Calculated properties

Zr2Rh3Sn2 [R3m] was studied in DFT (r2SCAN), where its theoretical bandgap equals 0.00 eV.
CsAt (cesium astatide) [Pm-3m] was studied in r2SCAN+rVV10, where its Cs 5p PDOS per atom integrated over occupied states equals 6.0, its occupied Cs 5p band center relative to the valence band maximum equals -7.77 eV, its At 6p PDOS per atom integrated over occupied states equals 5.7 and its occupied At 6p band center relative to the valence band maximum equals -0.78 eV.